Simulation summary

When a neutral Y vacancy in Y2Ni3Cu (space group P63/mmc) (36-atom cell) is calculated with HISS, the N(E) within ~0.4 eV of E_F is 0.350 states/eV per atom.
When Ta2VFe3 intermetallic (space group R-3m) is calculated with r2SCAN meta-GGA (remark: doubtful), the a is 4.904 Å and the c is 11.90 Å.
We ran r2SCAN meta-GGA on Cu4In3Bi intermetallic (space group Pmm2) and found that its formation energy per atom is 0.03 eV/atom.
We ran r2SCAN+SOC on the neutral Sb vacancy (4-fold site) in Ba2ScPd4Sb3 (barium scandium palladium antimonide) (space group P-4m2) (30 atoms per supercell) and found that its N(E) within ~0.4 eV of E_F is 0.606 states/eV per atom.
We ran r2SCAN meta-GGA on the neutral C vacancy in ZrHfCS (space group R3m) (28 atoms per supercell) and found that its avg. 1NN radial relaxation around the defect (+ outward, − inward) is 0.038 Å and its max. displacement of host atoms is 0.068 Å.
We ran GGA-PBEsol on CoGa2Al6 intermetallic (space group P-62m) (remark: without LO-TO splitting) and found that its top zone-centre optical mode is 326 cm⁻¹.
We ran HSE06 hybrid DFT on the (101) surface plane of TaCo4Al5 intermetallic (space group P4/mmm) (11.1 Å thick film) and found that its work function is 3.89 eV.
We ran r2SCAN meta-GGA on CPb3 (space group Pmmn) and found that its average volume per atom is 29.0 Å^3/atom.
We ran GGA-PBEsol on a neutral La vacancy (next to 4 Ge and 2 I) in La6Ge3I5 (space group P-1) (28-atom cell) and found that its N(E) within ~0.4 eV of E_F is 0.437 states/eV per atom.
When RhPd6Pt2 intermetallic (space group Immm) is calculated with PET-OMat-S (machine-learned potential), the isotropic aggregate V_S is 1.962 km s⁻¹ and the Debye temperature derived from elastic moduli is 265.7 K.
We ran GGA-PBEsol on the (10-10) surface plane of Ti3Cu4Si2 (titanium copper silicide) (space group P-62m) (5.2 Å thick film) and found that its E_surf is 2.53 J/m2.
We ran r2SCAN meta-GGA on a B substitutional on Si in ZnCu2SiSe2Te2 (space group C2) (1-in-4 replacement) and found that its a is 12.72 Å, its unit cell dimension b is 5.696 Å, its c is 5.683 Å, its average nearest-neighbor distance at the 4-coordinate dopant site is 2.215 Å and its volume change per atom is -2.445 %.
When ScAgZn2 intermetallic (space group Fm-3m) is calculated with r2SCAN meta-GGA, the N(E) within ~0.4 eV of E_F is 0.355 states/eV per atom.
We ran HSE06 hybrid DFT on a (100) film of CaRuCuSi2 (about 8 Å thick, with La for the outermost Ca) and found that its work function is 3.67 eV.
We ran MVS on the (11-20) surface of LaTlSeTe (space group R3m) (6.7 Å film) and found that its computed lowest direct band-gap energy E_dir is 1.672 eV.
When the (11-20) surface plane of LiBaP (lithium barium phosphide) (space group P-6m2) (8.7 Å thick film) is calculated with HISS, the computed E_g is 1.28 eV.
We ran HSE06 hybrid DFT on a Ga substitutional on Al (next to 11 Al, 2 Cu, 1 Ir and 1 Ru) in RuIrCu2Al8 intermetallic (space group C222) (1-in-24 replacement) and found that its N(E) within ~0.4 eV of E_F is 0.310 states/eV per atom.
When NbRb3SeSTe2 (space group Cm) is calculated with MS1, the electron band mass is 1.09 m_0.
When CaScPt2Ga2 intermetallic (space group P-3m1) is calculated with HISS, the N(E) within ~0.4 eV of E_F is 0.432 states/eV per atom.
When Rb2Na2Cd2Te3Se (space group Pm) is calculated with GGA-PBEsol, the volumetric mass density is 4.468 g/cm3, the nearest-neighbor distance averaged over all atoms is 2.988 Å, the a is 6.712 Å, the unit cell dimension b is 6.678 Å, the c is 8.128 Å and the β angle of the conventional unit cell is 112.8 deg.
When Ca2Ti3O8 (space group C2/m) is calculated with rev-vdW-DF2, the computed widest DOS gap near the Fermi level E_F is 2.800 eV and the computed electronic gap between occupied and empty levels is 2.800 eV.
When the (001) surface plane of rock-salt sodium hydride (11.9 Å thick film) is calculated with r2SCAN+D3(BJ), the computed lowest direct band-gap energy E_dir is 4.533 eV.
We ran BEEF-vdW on a film, in (101) orientation, of Mg2Y3Sc intermetallic (film thickness ca. 14 Å, Miller indices {301} referred to the underlying tetragonal lattice) and found that its work function is 3.40 eV.
When the (10-10) surface plane of InGeBr3 (space group R-3) (8.4 Å thick film) is calculated with GGA-PBEsol, the E_surf is 0.10 J/m2.
We ran r2SCAN+D3(BJ) on a 2D slab of ZrS2Br2 (space group P-1) (4-layer-thick film) (remark: doubtful: the cell may not be fully relaxed) and found that its computed lowest direct band-gap energy E_dir is 1.692 eV.
We ran HSE06 hybrid DFT on the (010) surface plane of Pd4Cu5 intermetallic (space group Immm) (8.0 Å thick film) (remark: doubtful: it includes the strain energy of another functional's geometry) and found that its E_surf is 1.66 J/m2.
We ran optPBE-vdW on the (100) surface plane of Ni6GeTe2 (space group I4mm) (5.5 Å thick film) and found that its work function is 4.74 eV.
When Lu substituting for Nb (6-fold site) in Nb3B2 (space group P4/mbm) (8.33% Lu) is calculated with r2SCAN meta-GGA, the N(E) within ~0.4 eV of E_F is 0.369 states/eV per atom.
We ran r2SCAN meta-GGA on SnGe2SiTe4S4 (space group P2) and found that its electron band mass is 0.44 m_0.
We ran BEEF-vdW on a Ba substitutional on La in La2Ni2Au intermetallic (space group Cmmm) (12.5% Ba doping) and found that its N(E) within ~0.4 eV of E_F is 0.783 states/eV per atom.
We ran DFT-LDA on a neutral Sn antisite on the Ca site in CaZn2Sn2 intermetallic (space group P4/nmm) (30 atoms per supercell) and found that its N(E) within ~0.4 eV of E_F is 0.278 states/eV per atom.
We ran OFR2 on the (11-20) surface of Ni2SnSb (space group P-6m2) (5.9 Å film) and found that its work function is 4.46 eV.